DFT results

1. ordered W₀.₅Mo₀.₅B (Amm2, no. 38): DFT-PBE ΔEf -0.44 eV atom⁻¹
2. Sr2CuO3 (Immm): DFT-r2SCAN ΔEf -2.33 eV atom⁻¹
3. LuReB4 (Cmmm): DFT-r2SCAN ΔEf -0.63 eV atom⁻¹
4. Cs2LiBiO4 (P21/m): DFT-r2SCAN ΔEf -1.45 eV atom⁻¹
5. PtK₂H₆ (Fm-3m, no. 225): vdW-DF3-opt2 ΔEf -0.42 eV atom⁻¹
6. SnLi₂S₂ (P-3m1, no. 164): DFT-r2SCAN ΔEf -1.02 eV atom⁻¹
7. AuPtRa₂ (Amm2, no. 38): DFT-r2SCAN ΔEf -0.72 eV atom⁻¹
8. NbLi₂NaSe₄ (C2, no. 5): r2SCAN+rVV10 ΔEf -1.15 eV atom⁻¹
9. tetragonal SmOF (P4/nmm, no. 129): DFT-r2SCAN ΔEf -4.14 eV atom⁻¹
10. thortveitite-type Sc2Ge2O7 (C2/m): DFT-HSE06 ΔEf -2.66 eV atom⁻¹
11. Tl₃SeCl (Pnma, no. 62): r2SCAN+rVV10 ΔEf -0.65 eV atom⁻¹
12. TlZnCuP₄ (F222, no. 22): r2SCAN+rVV10 ΔEf -0.10 eV atom⁻¹
13. RbHClF (Pmc2₁, no. 26): DFT-r2SCAN ΔEf -1.93 eV atom⁻¹
14. NiSr₇Ge (P-6m2, no. 187): DFT-r2SCAN ΔEf -0.20 eV atom⁻¹
15. CuTlO (P2₁/m, no. 11): DFT-r2SCAN ΔEf -0.56 eV atom⁻¹
16. InBiNa₂S₄ (P2/c, no. 13): DFT-r2SCAN ΔEf -0.94 eV atom⁻¹
17. ZnCuNaTe₂ (I-4m2, no. 119): r2SCAN+rVV10 ΔEf -0.48 eV atom⁻¹
18. Cu₂La₂O₂SeS (P4mm, no. 99): DFT-HSE06 ΔEf -2.21 eV atom⁻¹
19. K₃NaS₄O₆ (P-3m1, no. 164): DFT-HSE06 ΔEf -1.54 eV atom⁻¹
20. LuScRu2 (Fm-3m): DFT-r2SCAN ΔEf -0.48 eV atom⁻¹
21. Re₃Li₂RbO₁₂ (R-3, no. 148): DFT-r2SCAN ΔEf -1.99 eV atom⁻¹
22. Ti3Te4 (P63/m): DFT-PBEsol ΔEf -0.79 eV atom⁻¹
23. pilsenite (Bi4Te3) (R-3m): optB86b-vdW ΔEf -0.18 eV atom⁻¹
24. Ca3AsN (Pnma): DFT-HSE06 ΔEf -1.15 eV atom⁻¹